Simulation summary

Calculations on FeCo3 (P4/mmm, tetragonal) with vdW-DF2 yield a calculated energy gap of 0.00 eV.